1. (11-20)-oriented CaMg5As4 surface [P-3m1], 4.3 Å thick film: HISS calculated electronic band gap 2.04 eV